r²SCAN predicts that ordered In0.5Al0.5N (space group P3m1, trigonal) (external pressure of 4 GPa) has a theoretical band gap of 1.44 eV. Experimentally, In0.5Al0.5N (alloy, wurtzite, P63mc) has an optical gap of 2.56 eV (film, sputtered on sapphire, degenerate n-type 10^20-10^21 cm-3, Burstein-Moss shifted).